* dissociation step *CH3NC(CH3)NC → *CH3CNCH3 + *CN on the (110) facet of RhAl terminated by both Al and Rh: harmonic transition-state theory on RPBE//rev-vdW-DF2 (remark: a lower minimum than the products' lies just after the saddle) 300 °C reverse rate constant per site at unit coverages, log10(k/s⁻¹) 2.2
* the reaction Ru(tmm)(CO)2* → Ru(CO)2* + tmm* on Al-terminated RuAl(100), tmm: trimethylenemethane: harmonic transition-state theory on optB88-vdW//rev-vdW-DF2 (remark: the same calculation in rev-vdW-DF2 missed its lab check on barriers) 300 °C reverse rate constant per site at unit coverages, log10(k/s⁻¹) 7.2
* surface reaction SiH4_ads → SiH3_ads + H_ads on Ru(0001) with 7.9 × 10¹⁴ cm⁻² of preadsorbed O, supercell area of 1.02 nm²: harmonic transition-state theory on rev-vdW-DF2 (remark: this method missed its lab check on clean surfaces' barriers) 300 °C reverse rate constant per site at unit coverages, log10(k/s⁻¹) 12.5, log10 γ (reaction probability per gas-phase collision with the surface, no blocking by the layer, 300 °C) 0.0
* reaction Co(tmeda)Cl2* → Co(CH3N(CH3)CH2CHN(CH3)CH3)Cl2* + H* on Si-terminated CoSi2(111), tmeda: tetramethylethylenediamine: harmonic transition-state theory on r²SCAN+rVV10//rev-vdW-DF2 (remark: the same calculation in rev-vdW-DF2 missed its lab check on barriers; a bond is so stretched that an adsorbate may be little more than its pieces; the path may rise further; the barrier may be too low, as DFT didn't follow the whole path; only an estimate, as no saddle converged) 300 °C reverse rate constant per site at unit coverages, log10(k/s⁻¹) -5.8
* reaction cyclo[CCCHCHCH]* → CHCHCHCC* on Al-terminated θ-CuAl2(001): harmonic transition-state theory on RPBE//rev-vdW-DF2 log10(k_−1/s⁻¹), reverse step, T = 300 °C 7.2
* Mo(HI)(NH)I2* dissociation to Mo(NH)I2* + HI* on β-Mo2N(001) (Mo/N termination): harmonic transition-state theory on RPBE//rev-vdW-DF2 (remark: the program warned about an electronic state; the path may not begin at the reactant's pose; only an estimate, as no saddle converged) 300 °C reverse rate constant per site at unit coverages, log10(k/s⁻¹) 7.5
* the reaction BBB* → B2* + B* on Si-terminated TaSi2(10-12): harmonic transition-state theory on RPBE//rev-vdW-DF2 (remark: the saddle has no imaginary mode on a rigid slab) 300 °C reverse rate constant per site at unit coverages, log10(k/s⁻¹) 9.2
* surface decomposition of SiBr3CH3* to SiBr2CH3* + Br* on the Si termination of tetragonal-phase WSi2(112): harmonic transition-state theory on RPBE//rev-vdW-DF2 300 °C reverse rate constant per site at unit coverages, log10(k/s⁻¹) -6.1, log10 of the reactive sticking coefficient at 300 °C -13.2
* the reaction N2H4* + F* → NH2NH* + HF* on Mo(110) precovered with 7.1 F per nm², 1.12 nm² cell: harmonic transition-state theory on r²SCAN+rVV10//rev-vdW-DF2 (remark: the same calculation in rev-vdW-DF2 missed its lab check on clean surfaces' barriers; the layer rearranges into a higher form than its reference, and a lower one may exist; an adsorbed state may be short-lived) 300 °C reverse rate constant per site at unit coverages, log10(k/s⁻¹) 10.9
* the reaction N(CH3)2* + H2O2* → HN(CH3)2* + OOH* on W(110): harmonic transition-state theory on RPBE//rev-vdW-DF2 (remark: only an estimate, as no saddle converged; a reactant or product has no intact minimum) 300 °C reverse rate constant per site at unit coverages, log10(k/s⁻¹) 2.8
* surface step cyclo[CH(SiI2)CHCHCHCH]* → (Cp)* + SiI2* on the Si-terminated C54-TiSi2(111) surface: harmonic transition-state theory on r²SCAN+rVV10//rev-vdW-DF2 (remark: the same calculation in rev-vdW-DF2 missed its lab check on barriers; the surface itself rearranges) 300 °C reverse rate constant per site at unit coverages, log10(k/s⁻¹) 7.9
* the reaction SiCl3I* → SiCl3* + I* on Si-terminated hexagonal MoSi2(10-11): harmonic transition-state theory on optB88-vdW//rev-vdW-DF2 (remark: the same calculation in rev-vdW-DF2 missed its lab check on barriers; the surface itself rearranges) 300 °C reverse rate constant per site at unit coverages, log10(k/s⁻¹) 0.8
* HF(ads) → F(ads) + H(ads) on Ir(111) with 13.6 F atoms per nm² preadsorbed, supercell area of 1.03 nm²: harmonic transition-state theory on RPBE//rev-vdW-DF2 (remark: only an estimate, as no saddle converged; may be too fast, as any rise to the separated fragments isn't counted; a reactant or product has no intact minimum) 300 °C reverse rate constant per site at unit coverages, log10(k/s⁻¹) 3.7
* surface reaction CO2_ads → CO_ads + O_ads on Rh(211) with 15.0 × 10¹⁴ cm⁻² of preadsorbed O, supercell area of 1.07 nm²: harmonic transition-state theory on r²SCAN+rVV10//rev-vdW-DF2 (remark: the same calculation in rev-vdW-DF2 missed its lab check on clean surfaces' barriers; an adsorbed state may be short-lived; the barrier may be too high, as the path starts above the reactants' lowest state; the layer rearranges into a higher form than its reference, and a lower one may exist; the search may have missed a lower arrangement of the layer; the slab's lower magnetic state isn't used) 300 °C reverse rate constant per site at unit coverages, log10(k/s⁻¹) 7.8
* the reaction SiF* → F* + Si* on Ni-terminated δ-Ni2Si(100) (axes b < a < c): harmonic transition-state theory on optB88-vdW//rev-vdW-DF2 (remark: the same calculation in rev-vdW-DF2 missed its lab check on barriers; the surface itself rearranges) 300 °C reverse rate constant per site at unit coverages, log10(k/s⁻¹) 7.6
* reaction of Al(N(CH3)2)3* with TiF4* to form Al(N(CH3)2)3F* and TiF3* on Al-terminated Al3Ti(110): harmonic transition-state theory on r²SCAN+rVV10//rev-vdW-DF2 (remark: the same calculation in rev-vdW-DF2 missed its lab check on barriers; may include the slab's own magnetism; only an estimate, as no saddle converged) 300 °C reverse rate constant per site at unit coverages, log10(k/s⁻¹) 8.4
* decomposition of adsorbed SiCl3N(C(CH3)(NCH3))(CH3) to adsorbed N,N'-dimethylacetamidinate and adsorbed SiCl3 over Si-terminated NiSi2(111), Me-amd: N,N'-dimethylacetamidinate: harmonic transition-state theory on r²SCAN+rVV10//rev-vdW-DF2 (remark: the same calculation in rev-vdW-DF2 missed its lab check on barriers; only an estimate, as no saddle converged) 300 °C reverse rate constant per site at unit coverages, log10(k/s⁻¹) -7.2, log10 of the reactive sticking coefficient at 300 °C -9.8
* reaction AlH(acac)* → Al(acac)* + H* on Al/Ir-terminated IrAl(110), acac: acetylacetonate: harmonic transition-state theory on optB88-vdW//rev-vdW-DF2 (remark: the same calculation in rev-vdW-DF2 missed its lab check on barriers) 300 °C reverse rate constant per site at unit coverages, log10(k/s⁻¹) 11.0
* elementary step AlI* → Al* + I* on the Al-terminated (110) surface of Al3Ta: harmonic transition-state theory on optB88-vdW//rev-vdW-DF2 (remark: the same calculation in rev-vdW-DF2 missed its lab check on barriers; the saddle has no imaginary mode on a rigid slab) 300 °C reverse rate constant per site at unit coverages, log10(k/s⁻¹) 8.4, log10 of the reactive sticking coefficient at 300 °C 0.0
* Nb(CH2)* → Nb* + CH2* on the Si-terminated (10-12) surface of NbSi2: harmonic transition-state theory on RPBE//rev-vdW-DF2 (remark: the surface itself rearranges) 300 °C reverse rate constant per site at unit coverages, log10(k/s⁻¹) 7.1
* H abstraction from adsorbed SiH3OC(CH3)(CHC(CH3)(O)), giving SiH2OC(CH3)(CHC(CH3)(O))* + H*, on Co/Si-terminated CoSi(100): harmonic transition-state theory on RPBE//rev-vdW-DF2 (remark: it probably has a faster way to split) 300 °C reverse rate constant per site at unit coverages, log10(k/s⁻¹) 9.5, log10 of the reactive sticking coefficient at 300 °C 0.0
* elementary step c-(CCHCHCHCH)* → CHCHCHCHC* on the silicon-terminated PtSi(011) surface (cell with b < a < c): harmonic transition-state theory on rev-vdW-DF2 (remark: this method missed its lab check on barriers; the surface itself rearranges) log10(k_−1/s⁻¹), reverse step, T = 300 °C 1.7
* surface reaction MoF5* + Si* → MoF4* + SiF* on the Si-terminated Mo3Si(110) surface: harmonic transition-state theory on RPBE//rev-vdW-DF2 (remark: a bond is so stretched that an adsorbate may be little more than its pieces; the path may rise further; only an estimate, as no saddle converged) 300 °C reverse rate constant per site at unit coverages, log10(k/s⁻¹) -3.8
* the reaction SiCl3CH3* → SiCl2CH3* + Cl* on Ni(111): harmonic transition-state theory on RPBE//rev-vdW-DF2 300 °C reverse rate constant per site at unit coverages, log10(k/s⁻¹) -1.6, log10 of the reactive sticking coefficient at 300 °C -15.5